Calculated properties

a mean-field microkinetic model on RPBE//rev-vdW-DF2 (worse than guessing on published processes) run on thermal ALD of RuSi on Ru/Si-terminated CsCl-type RuSi(110) from RuCl4, then SiHCl3, then H2, doses: 10 Pa for 2 s then 100 Pa for 10 s then 100 Pa for 10 s, with 5 s purges (remark: this model missed its lab check; growth from the precursor alone may be false; some by-products' volatility is assumed; no growth of RuSi; that may be false, as this functional puts deposition too far uphill; not yet steady; a gap in growth may be false, as a full layer can jam in the model) finished: net Ru atom uptake per ALD cycle at 200 °C = 0.00 atoms/nm², net Si atom uptake per ALD cycle at 200 °C = -0.072 atoms/nm²